trimethylsilylated α-cristobalite SiO₂(101) (2.4 OSiMe3/nm², 2.4 OH/nm²), intact adsorbed BuNH2, surface coverage 0.61 nm⁻² by r²SCAN on r²SCAN+rVV10 geometries (remark: one of several forms of this termination) -> ΔE_vac relative to the adsorbate-free surface -0.22 eV